We ran r2SCAN on CsHSi2O5 (space group Pnma) and found that its bulk over shear modulus is 2.17, its longitudinal sound speed is 3.92 km/s, its transverse sound speed is 2.09 km/s, its mean sound speed is 2.34 km/s, its Debye temperature is 278 K and its minimum lattice thermal conductivity is 0.72 W/(m K).
We ran r2SCAN on BaCu₂Zn (space group R3̄m) (remark: metallic, and in good metals electrons carry most of the heat) and found that its bulk over shear modulus is 2.78, its longitudinal sound speed is 3.54 km/s, its transverse sound speed is 1.75 km/s, its mean sound speed is 1.96 km/s, its Debye temperature is 208 K and its minimum lattice thermal conductivity is 0.49 W/(m K).
When Ba₂MgF₆ (space group I4/mmm) is calculated with r2SCAN, the bulk over shear modulus is 1.81, the longitudinal sound speed is 4.77 km/s, the transverse sound speed is 2.69 km/s, the mean sound speed is 3.00 km/s, the Debye temperature is 363 K and the minimum lattice thermal conductivity is 0.94 W/(m K).
We ran r2SCAN on MgTiPd6 (space group P4/mmm) (remark: metallic, and in good metals electrons carry most of the heat) and found that its bulk over shear modulus is 2.68, its longitudinal sound speed is 4.99 km/s, its transverse sound speed is 2.49 km/s, its mean sound speed is 2.79 km/s, its Debye temperature is 337 K and its minimum lattice thermal conductivity is 0.91 W/(m K).
When K₃GeTe₃ (space group C2/c) is calculated with r²SCAN+rVV10, the bulk over shear modulus is 1.35, the longitudinal sound speed is 2.67 km/s, the transverse sound speed is 1.63 km/s, the mean sound speed is 1.80 km/s, the Debye temperature is 161 K and the minimum lattice thermal conductivity is 0.30 W/(m K).
When PtAg8 (space group I4/mmm) is calculated with r2SCAN (remark: metallic, and in good metals electrons carry most of the heat), the bulk over shear modulus is 3.29, the longitudinal sound speed is 3.78 km/s, the transverse sound speed is 1.76 km/s, the mean sound speed is 1.98 km/s, the Debye temperature is 229 K and the minimum lattice thermal conductivity is 0.61 W/(m K).
When Cu₃Cr₄S₈ (space group R3m) is calculated with r2SCAN (remark: metallic, and in good metals electrons carry most of the heat), the bulk over shear modulus is 2.26, the longitudinal sound speed is 5.67 km/s, the transverse sound speed is 2.99 km/s, the mean sound speed is 3.34 km/s, the Debye temperature is 387 K and the minimum lattice thermal conductivity is 0.98 W/(m K).
When VW₂Al (space group Ama2) is calculated with r2SCAN (remark: metallic, and in good metals electrons carry most of the heat), the bulk over shear modulus is 1.84, the longitudinal sound speed is 5.72 km/s, the transverse sound speed is 3.21 km/s, the mean sound speed is 3.57 km/s, the Debye temperature is 434 K and the minimum lattice thermal conductivity is 1.1 W/(m K).